Calculated properties

1. cubic strontium indium tantalum oxide (Sr₂InTaO₆) (#225), holes: r²SCAN with spin–orbit coupling highest power factor normalised by the relaxation time at 300 K 35 ×10¹⁰ W/(m K² s), highest power factor normalised by the relaxation time at 600 K 73 ×10¹⁰ W/(m K² s), highest power factor normalised by the relaxation time at 900 K 89 ×10¹⁰ W/(m K² s)
2. HfSnSi2O7 (C2): r2SCAN static εr 31.2
3. orthorhombic rubidium copper bromide (Rb₂CuBr₃) (#62): r²SCAN+rVV10 nearest-neighbour Cu–Br distance 2.45 Å, nearest-neighbour Rb–Br distance 3.38 Å
4. tetragonal manganese vanadium fluoride (Mn₂VF₆) (#136): r²SCAN+U root-mean-square displacement of manganese along the c axis at 298 K 0.081 Å, root-mean-square displacement of manganese perpendicular to the c axis at 298 K 0.096 Å, root-mean-square displacement of vanadium along the c axis at 298 K 0.076 Å, root-mean-square displacement of vanadium perpendicular to the c axis at 298 K 0.085 Å, root-mean-square displacement of fluorine along the c axis at 298 K 0.099 Å, root-mean-square displacement of fluorine perpendicular to the c axis at 298 K 0.125 Å
5. tetragonal cadmium arsenide (CdAs₂) (#98), at 300 K: r²SCAN+rVV10 median vg (heat carriers, highest-κ direction) 1.7 km s⁻¹, median lifetime of heat-carrying phonons along the direction of highest thermal conductivity 17 ps
6. orthorhombic magnesium niobium sulfide (MgNb₂S₄) (#58): r2SCAN formation energy -1.45 eV atom⁻¹
7. orthorhombic calcium bismuth tin oxide (CaBi₂SnO₈) (#65), at 600 K: r2SCAN phononic part of the thermal conductivity 5.5 W m⁻¹ K⁻¹, κ_lat without phonon-isotope scattering 5.5 W m⁻¹ K⁻¹, polycrystalline lattice thermal conductivity (100 nm grain size) 4.0 W m⁻¹ K⁻¹, lattice heat diffusivity 1.9 mm²/s, heat capacity at constant volume (Cv) 2.86 MJ/(m³ K), mode-heat-capacity-weighted average anharmonic linewidth as a percentage of frequency 3.8
8. tetragonal strontium gallium aluminum telluride (SrGaAlTe₄) (#125), electrons in the conduction band: r²SCAN with spin–orbit coupling Seebeck coefficient S at T = 900 K and doping concentration 1e+18 cm⁻³ -470 μV/K, Seebeck coefficient S at T = 900 K and doping concentration 1e+19 cm⁻³ -280 μV/K, Seebeck coefficient S at T = 900 K and doping concentration 1e+20 cm⁻³ -124 μV/K
9. rhombohedral MgB₉N (#166): r2SCAN a-axis thermal pressure coefficient at 300 K 2.6 MPa/K, thermal pressure coefficient along the b axis at 300 K 2.6 MPa/K, c-axis thermal pressure coefficient at 300 K 2.9 MPa/K
10. CuAuSeS3 (P21/m): r2SCAN highest polar LO phonon frequency 443 1/cm
11. orthorhombic yttrium titanium fluoride (YTiF₆) (#71): r²SCAN+U (remark: has imaginary modes; without LO-TO splitting) top zone-centre optical mode 628 1/cm
12. Ba2RhF8 (C2/m): HSE06 high-frequency dielectric constant ε∞ 2.34, refraction index 1.53, optical birefringence 0.068, optical reflectivity at photon energies below Eg 0.044, electronic polarizability 14.5 Å³ per formula unit